hexagonal FePt5 [P-62m, #189] by r²SCAN → CIELAB lightness L* 85, color coordinate a* 2, b* coordinate in CIELAB colour space 4, chroma C* 5
PdGe2 [Cmce] by r²SCAN → CIELAB lightness L* 82, color coordinate a* 0.00, b* coordinate in CIELAB colour space -2, chroma C* 2
LaRhAl4Si2 [P4/mmm] by r²SCAN → CIELAB lightness L* 79, color coordinate a* 0.00, b* coordinate in CIELAB colour space 4, chroma C* 4
tetragonal ScPt6Ga [P4/mmm, #123] by r²SCAN → CIELAB lightness L* 80, color coordinate a* 2, b* coordinate in CIELAB colour space -5, chroma C* 5
cubic MgPd3 [Fm-3m, #225] by r²SCAN → CIELAB lightness L* 82, color coordinate a* 0.00, b* coordinate in CIELAB colour space 7, chroma C* 7
tetragonal Mo5GeB2 [I4/mcm, #140] by r²SCAN → CIELAB lightness L* 78, color coordinate a* 2, b* coordinate in CIELAB colour space 6, chroma C* 7
tetragonal Sc3ZrAg2 [P4/mmm, #123] by r²SCAN → CIELAB lightness L* 76, color coordinate a* 5, b* coordinate in CIELAB colour space 4, chroma C* 7
cubic CaMg3 [Fm-3m, #225] by r²SCAN → CIELAB lightness L* 88, color coordinate a* -1, b* coordinate in CIELAB colour space 0.00, chroma C* 1
orthorhombic LuAu3 [Pmmn, #59] by r²SCAN → CIELAB lightness L* 82, color coordinate a* 0.00, b* coordinate in CIELAB colour space 12, chroma C* 12
orthorhombic Sr2AgHg [Amm2, #38] by r²SCAN → CIELAB lightness L* 84, color coordinate a* 3, b* coordinate in CIELAB colour space 14, chroma C* 14
orthorhombic CaPdBi3 [Amm2, #38] by r²SCAN+rVV10 → CIELAB lightness L* 84, color coordinate a* 0.00, b* coordinate in CIELAB colour space 10, chroma C* 10
tetragonal Pd15CuZn4 [P4/mmm, #123] by r²SCAN → CIELAB lightness L* 83, color coordinate a* 0.00, b* coordinate in CIELAB colour space 1, chroma C* 1
orthorhombic YSc3 [Imm2, #44] by r²SCAN → CIELAB lightness L* 79, color coordinate a* 0.00, b* coordinate in CIELAB colour space -3, chroma C* 3
hexagonal Ni6BP2 [P-62m, #189] by r²SCAN → CIELAB lightness L* 78, color coordinate a* -1, b* coordinate in CIELAB colour space -1, chroma C* 1
trigonal Sc3P2Te [P-3m1, #164] by r²SCAN → CIELAB lightness L* 65, color coordinate a* -1, b* coordinate in CIELAB colour space -6, chroma C* 6
tetragonal Ca7Sb3N2 [I4/mmm, #139] by r²SCAN+rVV10 → CIELAB lightness L* 54, color coordinate a* -2, b* coordinate in CIELAB colour space -11, chroma C* 11
rhombohedral La5Y3P8 [R-3m, #166] by r²SCAN+rVV10 → CIELAB lightness L* 64, color coordinate a* 3, b* coordinate in CIELAB colour space 0.00, chroma C* 3
tetragonal ZrMoSi [I4/mmm, #139] by r²SCAN → CIELAB lightness L* 81, color coordinate a* -2, b* coordinate in CIELAB colour space 6, chroma C* 6
orthorhombic La2Zn5In3 [Ibam, #72] by r²SCAN → CIELAB lightness L* 79, color coordinate a* 3, b* coordinate in CIELAB colour space 0.00, chroma C* 3
tetragonal Ca3AgSn12 [P4/mmm, #123] by r²SCAN → CIELAB lightness L* 93, color coordinate a* -1, b* coordinate in CIELAB colour space 3, chroma C* 3
hexagonal Mg3Ru3Ge2Si [P-62m, #189] by r²SCAN → CIELAB lightness L* 74, color coordinate a* 0.00, b* coordinate in CIELAB colour space 0.00, chroma C* 0.00
cubic ordered In0.875Al0.125 [Fm-3m, #225] by r²SCAN → CIELAB lightness L* 97, color coordinate a* 0.00, b* coordinate in CIELAB colour space 0.00, chroma C* 0.00
orthorhombic CaLaGe3 [Cmcm, #63] by r²SCAN → CIELAB lightness L* 72, color coordinate a* 2, b* coordinate in CIELAB colour space -1, chroma C* 2
orthorhombic Y4RhPt3 [Pmm2, #25] by r²SCAN → CIELAB lightness L* 76, color coordinate a* 1, b* coordinate in CIELAB colour space -2, chroma C* 2
monoclinic La2PdAu2 [C2/m, #12] by r²SCAN → CIELAB lightness L* 73, color coordinate a* 7, b* coordinate in CIELAB colour space 9, chroma C* 11
tetragonal ordered Hf0.8Ti0.2Ru [P4/mmm, #123] by r²SCAN → CIELAB lightness L* 78, color coordinate a* 1, b* coordinate in CIELAB colour space 2, chroma C* 2
hexagonal Cr3AlC2 [P63/mmc, #194] by r²SCAN → CIELAB lightness L* 73, color coordinate a* 2, b* coordinate in CIELAB colour space 2, chroma C* 3
orthorhombic Ba2Ag3Al5 [Ibam, #72] by r²SCAN → CIELAB lightness L* 78, color coordinate a* 5, b* coordinate in CIELAB colour space 4, chroma C* 7
orthorhombic SrAu3Zn2 [Cmcm, #63] by r²SCAN → CIELAB lightness L* 87, color coordinate a* -4, b* coordinate in CIELAB colour space 6, chroma C* 7
Ag5As [Amm2] by r²SCAN → CIELAB lightness L* 88, color coordinate a* -1, b* coordinate in CIELAB colour space 6, chroma C* 6
monoclinic La2Ni3Si2 [P21/c, #14] by r²SCAN → CIELAB lightness L* 77, color coordinate a* -1, b* coordinate in CIELAB colour space 4, chroma C* 4
orthorhombic TaBe [Cmcm, #63] by r²SCAN → CIELAB lightness L* 68, color coordinate a* 6, b* coordinate in CIELAB colour space 2, chroma C* 6